Computed values

With LAK on r2SCAN geometries, we obtain for an O atom (bonded to 3 In and 1 Zn; 3.90 Å from the defect) at an O vacancy (charge +2; the missing O was bonded to 3 In; nearest metals In at 2.3 Å, In at 2.5 Å, In at 2.7 Å, Ga at 3.2 Å and Ga at 3.6 Å) in amorphous InGaZnO4 with a low mass density of 4.75 g cm⁻³ (remark: such values missed their lab check; a learned potential made the glass) a quadrupole coupling C_Q of ¹⁷O of 2.45 MHz.